Calculated properties

Crystal, Symmetry, Case, Method, Remark, Result
4H-SiC, "P6_3mc, hexagonal", "phosphorus–fluorine complex (P_Si–F_i), 4H polytype, charge +1, spin 1/2, on the quasi-cubic site of Si, about C1 symmetry, nucleus: C with 4 Si at 1.87 to 1.89 Å, 2.68 Å from the atom with the most spin", r2SCAN on HSE06 geometries, this charge is never the stable one, ∫(ρ↑ − ρ↓) dV over the atom's Voronoi cell 0.060 electrons
gaseous quartet Rh((CH3)3CNH)F5, -, -, ωB97X-D3(BJ), "a species has a lower, rearranged form; a species is a high-lying quartet, not what would really form", molecular dipole moment 8.23 D
amorphous GeSe2, -, "one Kr atom, at one cell's bottleneck, centred 2.23 Å from the nearest atom of the undisturbed glass, closest contact Kr to Se 3.14 Å", rev-vdW-DF2 on r2SCAN+rVV10 geometries, not checked against measurements; a learned potential made the glass; counted from a lower form of the glass, "bottleneck energy of the easiest diffusion path through the glass, relative to the most stable site 1.22 eV"
hexagonal La2O3, "P-3m1, trigonal", "diffusion of lanthanum-site calcium via lanthanum vacancies, path: the lowest for long-range travel within one plane, charge -4", hybrid DFT (HSE06), the pair may not be bound; a rival form or path lies close; not checked against measurements, "lowest principal value of the elastic dipole difference, saddle point minus orientation-averaged ground state (positive = expansive) 0.1 eV; intermediate principal value of the saddle-point elastic dipole tensor relative to the orientation-averaged ground state (positive = expansive) 6.6 eV; largest principal value of the saddle-point elastic dipole tensor relative to the orientationally averaged ground-state dipole tensor (positive for lattice expansion) 17.8 eV"
the reaction Ni(CH2CHCH2)2* → Ni(CH2CHCH2)(CH2CHCH)* + H* on Ni/Si-terminated NiSi(111) precovered with 2.6 N(CH3)2 per nm², -, 1.16 nm² cell, harmonic transition-state theory on RPBE//rev-vdW-DF2, "the layer rearranges into a higher form than its reference, and a lower one may exist; may be too fast, as any rise to the separated fragments isn't counted; the reactant is unbound in this method, so this means little", log10 of the forward rate constant in s⁻¹ at 200 °C 4.4; log10 of the forward rate constant in s⁻¹ at 300 °C 5.7; log10 of the forward rate constant in s⁻¹ at 400 °C 6.7
gaseous FeBr2(CO)4, -, name: dibromotetracarbonyliron, binary-encounter-Bethe (BEB) theory on Hartree-Fock orbitals with an ωB97M-V threshold, not checked against measurements, total electron ionization cross section at 10 eV 0.0858 Å²; total electron ionization cross section at 12 eV 1.09 Å²; total electron ionization cross section at 15 eV 3.57 Å²; total electron ionization cross section at 20 eV 7.06 Å²; total electron ionization cross section at 30 eV 13.2 Å²
clean β-Ga2O3(010) surface, -, "C atom (in C4H10AlO; bonded to H, O and 2 C) of reacted AlMe2(OiPr) (split into C4H10AlO (on Ga and O) and CH3 (on Ga)), coverage 0.73 per nm²", r2SCAN ΔSCF on r2SCAN+rVV10 geometries, "not checked against measurements; the surface is metastable, as it has a lower form; other products may be lower", "C 1s BE shift from gas-phase DMAI (reference atom: C bonded to H, O and 2 C) 0.02 eV; initial-state part of the C 1s shift (relative to C bonded to H, O and 2 C in gaseous AlMe2(OiPr)) 1.03 eV; core-hole screening contribution to the C 1s shift relative to C bonded to H, O and 2 C in gaseous dimethylaluminium isopropoxide -1.01 eV"
interstitial H atom near the interface of SiO2 with GaN(1-100), -, "0.1 Å into the amorphous SiO2 from interface 1, bonded to 1 O at charge +1, bonded to 1 Si at charge -1", TASK, one site in one model; shallow levels aren't counted; its depth differs with its charge, equilibrium trap charge state with the Fermi level at Ev of GaN 1 e; most stable defect charge when the Fermi energy is at the bottom of the GaN conduction band -1 e